Crystal	Symmetry	Theory	Remark	Mixing energy relative to Mg₂ZnO₃ and Cd₂ZnO₃ in the P3̄m1 structure [meV/atom]
ZnCdMgO₃	No. 156	r²SCAN+D4	doubtful: it includes the strain energy of another functional's geometry	26.68